Computed values

AgCuV2O4 (P-6m2)
functional: r²SCAN
near-Fermi-level density of states (DOS, window half-width ≈ 0.2 eV): 0.545 states/eV per atom
spin polarization ratio near the Fermi energy: 91.44 %
highest spin moment of any atom: 1.342 μ_B

Ti3Ru2CoAl3 (P-62m)
functional: PBEsol+SOC
near-Fermi-level density of states (DOS, window half-width ≈ 0.2 eV): 0.730 states/eV per atom

ZrMo2SiC4 (P3m1), +1% biaxial strain in the (10-10) plane, other dimensions held
functional: LDA
near-Fermi-level density of states (DOS, window half-width ≈ 0.2 eV): 0.357 states/eV per atom

Sr2Cu (I4/mcm)
functional: LDA
near-Fermi-level density of states (DOS, window half-width ≈ 0.2 eV): 0.858 states/eV per atom

Ti2CO (R3m)
functional: HSE12
near-Fermi-level density of states (DOS, window half-width ≈ 0.2 eV): 0.073 states/eV per atom

Sn5C (P3m1)
functional: GGA-PBEsol
near-Fermi-level density of states (DOS, window half-width ≈ 0.2 eV): 0.302 states/eV per atom
ħω_p (directional average): 2.678 eV
unscreened plasma energy in the basal plane: 2.942 eV
c-axis unscreened plasma energy: 2.050 eV
directionally averaged resistivity–mean free path product: 39.38 10⁻¹⁶ Ω m²
in-plane ρλ product: 33.30 10⁻¹⁶ Ω m²

Mo4Pt (R-3m)
functional: HSE
near-Fermi-level density of states (DOS, window half-width ≈ 0.2 eV): 0.597 states/eV per atom

Ta3W3N4 (P4mm)
functional: r2SCAN+SOC
near-Fermi-level density of states (DOS, window half-width ≈ 0.2 eV): 0.276 states/eV per atom

MgPtP (P-6m2)
functional: GGA-PBEsol
near-Fermi-level density of states (DOS, window half-width ≈ 0.2 eV): 0.325 states/eV per atom
mean magnitude of the group velocity on the Fermi surface: 8.753 10⁵ m/s
Voigt–Reuss–Hill shear modulus: 28.32 GPa
Hill Young's modulus EH: 78.20 GPa
elastic constant C11: 242.9 GPa
elastic constant C12: 178.5 GPa

ZnAl5 (P-1)
functional: MS-B86bl
remark: doubtful: the cells may differ in a second way, such as a distortion that only some of them made, so their differences needn't come from the stated change
near-Fermi-level density of states (DOS, window half-width ≈ 0.2 eV): 0.360 states/eV per atom

InAl3N2P2 (P3m1)
functional: LDA
near-Fermi-level density of states (DOS, window half-width ≈ 0.2 eV): 0.097 states/eV per atom

TaTi2W3 (Amm2)
functional: LDA
near-Fermi-level density of states (DOS, window half-width ≈ 0.2 eV): 1.278 states/eV per atom

RuTe5 (Cmmm), at 1.5 GPa
functional: r2SCAN+rVV10
near-Fermi-level density of states (DOS, window half-width ≈ 0.2 eV): 0.587 states/eV per atom

Mo2Pt3Ni (P-6m2)
functional: HSEsol
remark: doubtful: the cells may be in different spin or electronic states, so their differences needn't come from the stated change
near-Fermi-level density of states (DOS, window half-width ≈ 0.2 eV): 0.681 states/eV per atom

Pt2CuAl (P4/mmm)
functional: r²SCAN
near-Fermi-level density of states (DOS, window half-width ≈ 0.2 eV): 0.184 states/eV per atom
mean magnitude of the group velocity on the Fermi surface: 6.583 10⁵ m/s
ħω_p (directional average): 4.355 eV
unscreened plasma energy in the basal plane: 3.831 eV
c-axis unscreened plasma energy: 5.249 eV
directionally averaged resistivity–mean free path product: 20.11 10⁻¹⁶ Ω m²

Tl4As3Bi (P-43m)
functional: HSE
near-Fermi-level density of states (DOS, window half-width ≈ 0.2 eV): 0.051 states/eV per atom

Sc2HfN (Immm), -2.4% biaxial strain in the (001) plane
functional: r2SCAN+SOC
near-Fermi-level density of states (DOS, window half-width ≈ 0.2 eV): 0.739 states/eV per atom
mean magnitude of the group velocity on the Fermi surface: 2.907 10⁵ m/s

Sc3GeSe2 (Immm), +3% uniaxial strain along [100]
functional: rSCAN
near-Fermi-level density of states (DOS, window half-width ≈ 0.2 eV): 0.338 states/eV per atom
ΔE vs. the undeformed cell: 6.728 meV atom⁻¹
σ (uniaxial, tension positive): 3.538 GPa

TiPt2Ge3 (Pm), on the lattice of HfPt2Ge3
functional: r²SCAN
near-Fermi-level density of states (DOS, window half-width ≈ 0.2 eV): 0.649 states/eV per atom
ħω_p (directional average): 3.276 eV
directionally averaged resistivity–mean free path product: 17.87 10⁻¹⁶ Ω m²

α-FeSi2, -2.4% biaxial strain in the (001) plane, other dimensions held
functional: GGA-PBEsol
near-Fermi-level density of states (DOS, window half-width ≈ 0.2 eV): 0.361 states/eV per atom
mean magnitude of the group velocity on the Fermi surface: 2.797 10⁵ m/s
ΔE vs. the undeformed cell: 21.17 meV atom⁻¹
⟨σ∥⟩ (tension positive): -12.18 GPa

HfPd2Cu (I4/mmm)
functional: HSE
near-Fermi-level density of states (DOS, window half-width ≈ 0.2 eV): 0.315 states/eV per atom
mean magnitude of the group velocity on the Fermi surface: 6.471 10⁵ m/s

Mo3Cr (Immm)
functional: HSE
near-Fermi-level density of states (DOS, window half-width ≈ 0.2 eV): 0.445 states/eV per atom
mean magnitude of the group velocity on the Fermi surface: 7.843 10⁵ m/s

GaBAsSb (Pmm2)
functional: GGA-PBEsol
near-Fermi-level density of states (DOS, window half-width ≈ 0.2 eV): 0.061 states/eV per atom
Voigt–Reuss–Hill shear modulus: 51.15 GPa
Hill Young's modulus EH: 126.8 GPa
Voigt-Reuss-Hill Poisson ratio ν_VRH: 0.239
empirical-model Hv: 7.724 GPa
longitudinal sound speed in the polycrystalline material: 5.120 km s⁻¹

Mn2CoGa (F-43m), +2.4% biaxial strain in the (001) plane
functional: rSCAN
near-Fermi-level density of states (DOS, window half-width ≈ 0.2 eV): 0.267 states/eV per atom
mean magnitude of the group velocity on the Fermi surface: 6.266 10⁵ m/s
spin polarization ratio near the Fermi energy: 59.39 %
highest spin moment of any atom: 3.618 μ_B
ΔE vs. the undeformed cell: 3.378 meV atom⁻¹
⟨σ∥⟩ (tension positive): 2.033 GPa